First-principles data

- monoclinic AlGaSb2O8 (#3): rev-vdW-DF2 (remark: doubtful: it includes the strain energy of another functional's geometry) formation energy referenced to the P2/c phases of AlSbO4 and GaSbO4 3.462 meV atom⁻¹